Experiment gives YTiNbO6 (Pbcn) a static permittivity of 19 (ceramic, at 8.2 GHz). We ran r²SCAN on yttrium titanium niobium oxide (YTiNbO6) (No. 19) and found that its static dielectric constant is 51. We ran r²SCAN on potassium calcium rhodium silicide (K2CaRhSi) (No. 129) and found that its mean atomic volume is 39 Å3/atom. When intermetallic HfTc2Al (No. 225) is calculated with isotropic Eliashberg theory in PBEsol, the superconducting transition temperature from isotropic Eliashberg theory is 6.5 K. When ZrNi2Pt (Cmcm) is calculated with r²SCAN, the formation energy is -0.7 eV per atom. We ran r²SCAN+rVV10 on lead thorium telluride (PbThTe) (No. 139) and found that its theoretical energy band gap is 0.0 eV. Measurements on SnTaS2 (P63/mmc) find a density of 7.31 g/cm³ (density from cell, neutron powder diffraction). When tin tantalum sulfide (SnTaS2) (No. 194) is calculated with GGA-PBEsol, the mass per unit volume is 7.40 g/cm³ and the D(E_F) is 0.23 per eV per atom. We ran HSE on BaHfV2O8 (C2/m) and found that its theoretical minimum direct energy gap is 4.75 eV. We ran r²SCAN, from the optical spectrum on lithium cadmium tin antimonide (Li2Cd3SnSb4) (No. 123) and found that its intraband plasma frequency is 7.84 eV. We ran the RPA on formation and cohesion (on PBEsol's orbitals) on magnesium cobalt boride (MgCo2B2) (No. 139) and found that its RPA atomization energy per atom is 4.44 eV per atom. We ran r²SCAN on intermetallic LiBaSrAu (No. 59) and found that its total magnetic moment per atom is 0.0 μB per atom. When Rh4SnB2 (I4/mcm) is calculated with r²SCAN, the D(E_F) is 0.393 per eV per atom. We ran r²SCAN on TlHf2C MAX phase and found that its electrical resistivity of a square nanowire 8 nm wide at 300 K (r2SCAN) is 19.5 micro-ohm cm. When intermetallic HfPb9 (No. 123) is calculated with r²SCAN+rVV10, the current spin polarisation (positive for majority spin) is 0.0 %, the rms group velocity of electrons at the Fermi energy is 8.53 10⁵ m/s, the smallest principal plasma frequency is 4.07 eV, the resistivity–mean free path product is 12.7 10⁻¹⁶ Ω m², the resistivity × electron MFP, best axis is 10.0 10⁻¹⁶ Ω m² and the resistivity–mean free path product along the least favorable axis is 26.8 10⁻¹⁶ Ω m². We ran GGA-PBEsol on thallium silver telluride (TlAg4Te3) (No. 123) and found that its lowest zone-center optical phonon frequency is 30 cm^-1, its maximum zone-center phonon frequency without the nonanalytic correction is 143 cm^-1 and its frequency of Tl vibrating in phase with its periodic images is 29 cm^-1. We ran r²SCAN, of the electrons alone on cesium rubidium silver iodide (Cs3RbAgI3) (No. 166) and found that its optical birefringence is 0.021 and its index of refraction (n) is 1.961. We ran r²SCAN+rVV10 on strontium arsenide (Sr2As) (No. 139) and found that its mean atomic volume is 32 Å3/atom.